First-principles data

Q: What does LAK on r2SCAN geometries give for a Zn atom (bonded to 4 O at 1.92 to 2.20 Å) in amorphous InGaZnO4 with a low mass density of 5.24 g cm⁻³ (quenched, defect-free, sample ID 8) (remark: such values missed their lab check; a learned potential made the glass)?
A: The nuclear quadrupole coupling constant C_Q of ⁶⁷Zn is 38.5 MHz.

Q: What does HSE06 on r2SCAN geometries give for a Zn atom (bonded to 3 O; to 4 O without the defect; 1.85 Å from the defect) at an O vacancy (charge 0; the missing O was bonded to 2 In and 2 Zn; nearest metals Zn at 1.6 Å, Zn at 1.8 Å, In at 1.9 Å, In at 2.8 Å and Zn at 2.9 Å) in amorphous indium zinc oxide with an atomic In:Zn ratio of 1:3 (remark: such values missed their lab check; a learned potential made the glass)?
A: The nuclear quadrupole coupling constant C_Q of ⁶⁷Zn is -20.3 MHz.

Task: estimate the HSE06 on r2SCAN geometries result for a Zn atom (bonded to 4 O; to 5 O without the defect; 2.10 Å from the defect) at an O vacancy (charge 0; the missing O was bonded to 2 In and 2 Zn; nearest metals In at 2.0 Å, Zn at 2.0 Å, Zn at 2.1 Å, In at 2.4 Å and Zn at 3.4 Å) in amorphous In-Zn oxide (In:Zn = 1:2) (remark: such values missed their lab check; a learned potential made the glass; it may ionize in a larger cell).
Answer: nuclear quadrupole coupling constant C_Q of ⁶⁷Zn 28.5 MHz

Q: What does LAK on r2SCAN geometries give for a Zn atom (bonded to 4 O at 1.93 to 2.06 Å) in non-crystalline In–Ga–Zn oxide with [In]:[Ga]:[Zn] = 1:1:2 (quenched, defect-free, sample ID 5) (remark: such values missed their lab check; a learned potential made the glass)?
A: The nuclear quadrupole coupling constant C_Q of ⁶⁷Zn is 17.2 MHz.

Task: estimate the LAK on r2SCAN geometries result for a Zn atom (neighbours O at 1.90, 1.93 and 2.08 Å; H at 1.68 Å; nearest metal Ga at 3.05 Å; 1.68 Å from the defect) at an O vacancy holding one H (charge -1; as H on metal; the missing O was bonded to 2 Ga and 2 Zn; nearest metals Ga at 1.3 Å, Zn at 1.8 Å, Zn at 2.0 Å, Zn at 3.1 Å and Ga at 3.6 Å) in amorphous In-Ga-Zn oxide (In:Ga:Zn = 1:3:6) (remark: such values missed their lab check; a learned potential made the glass; metals trap two of the electrons, and in HSE06 such forms are almost never as stable as charge +1; includes a lasting rearrangement of the glass).
Answer: nuclear quadrupole coupling constant C_Q of ⁶⁷Zn -17.4 MHz and EFG asymmetry parameter η 0.48

Task: estimate the r2SCAN result for a Zn atom (with a share of the trapped electrons; neighbours O at 1.90, 2.03 and 2.14 Å; nearest metal In at 2.45 Å; 2.64 Å from the defect) at interstitial H (charge -1; as a hydroxyl; nearest metals Ga at 2.5 Å, Zn at 2.6 Å, Zn at 2.6 Å, In at 2.6 Å and Zn at 2.7 Å) in non-crystalline In–Ga–Zn oxide with [In]:[Ga]:[Zn] = 1:1:4 (remark: such values missed their lab check; a learned potential made the glass; it may ionize in a larger cell; metals trap two of the electrons, and in HSE06 such forms are almost never as stable as charge +1).
Answer: nuclear quadrupole coupling constant C_Q of ⁶⁷Zn -30.3 MHz and EFG asymmetry parameter η 0.65

Task: estimate the HSE06 on r2SCAN geometries result for a Zn atom (bonded to 4 O at 1.87 to 2.03 Å) in amorphous In-Ga-Zn oxide (In:Ga:Zn = 5:1:6) (defect-free, quenched sample 3) (remark: such values missed their lab check; a learned potential made the glass).
Answer: nuclear quadrupole coupling constant C_Q of ⁶⁷Zn -20.7 MHz